Calculated properties

## alpha-CoC2O4·2H2O
r2SCAN+U+rVV10 shifted to the HSE06 gap results
direct absorption edge (α = 1 μm⁻¹): 4.16 eV
calculated optical absorption onset relative to Eg: 0.09 eV
direct absorption edge (α = 10 μm⁻¹): 5.83 eV
linear absorption coefficient (direct transitions, 589 nm): 0.00 per μm
η_max of an ideal 0.5 μm thick solar cell (direct transitions only): 0.0 %

## tetragonal AlIr2NbSr (I-4m2, #119)
r2SCAN results
absolute value of eQV_zz/h at the niobium nucleus: 33.3 MHz
highest nuclear quadrupole resonance frequency of niobium: 5.55 MHz
principal component of the electric field gradient at the aluminum site: 0.64 ×10²¹ V/m²
Al quadrupolar asymmetry parameter ηQ: 0.00
absolute value of eQV_zz/h at the aluminum nucleus: 2.27 MHz
highest nuclear quadrupole resonance frequency of aluminum: 0.681 MHz

## NbFeAl2 (P4/mmm)
r2SCAN results
imaginary part of the interband dielectric function at 3 eV: 17
imaginary part of the interband dielectric function at 5 eV: 8.0

## triclinic I4O12Pt (P-1, #2)
r2SCAN+rVV10 results
mean Bader atomic volume of platinum: 12.4 Å3
mean Bader atomic volume of iodine: 15.9 Å3
mean Bader atomic volume of oxygen: 14.4 Å3

## monoclinic Cl4Cs2F2Ir (C2/m, #12)
r2SCAN+rVV10 results
total magnetic moment per atom: 0.00 μB/atom

## AcGaTiO5 (C2/c)
r2SCAN shifted to the HSE06 gap results
n∞: 2.06
ion-clamped dielectric constant: 4.23
optical constant n at 589 nm: 2.11
birefringence Δn at long wavelengths: 0.080
Δn at 589 nm: 0.093
Vd: 27

## TiMnRuAl (F-43m)
r2SCAN results
atomic volume: 14.0 Å³ per atom

## Ba2Sc2Sb2P (I4/mmm)
r2SCAN+rVV10 results
⟨q_Bader⟩(Ba): 1.22 e
⟨q_Bader⟩(Sc): 1.58 e
⟨q_Bader⟩(Sb): -1.83 e
⟨q_Bader⟩(P): -1.95 e